We ran r2SCAN on the (10-10) surface of YScPd (P-62m) (18.3 Å film) and found that its E_vac − EF is 2.80 eV.